Calculated properties

r2SCAN+D3(BJ) gives Hf2NbSnS8 [P2/m] (-1% uniaxial strain along [001]) an a-axis lattice constant of 5.879 Å, a lattice constant b of 3.567 Å, a cell length c of 12.40 Å, a calculated density of 5.269 g/cm^3, a ⟨dNN⟩ of 2.507 Å and a shortest Nb–neighbor distance in the first coordination shell of 2.472 Å.
HSE06+D3 gives AsOF [Cc, no. 9] (at 8 gigapascals) an a-axis lattice constant of 4.232 Å, a lattice constant b of 8.458 Å, a cell length c of 4.324 Å, a calculated density of 4.729 g/cm^3, a ⟨dNN⟩ of 1.777 Å and a shortest F–neighbor distance in the first coordination shell of 1.799 Å.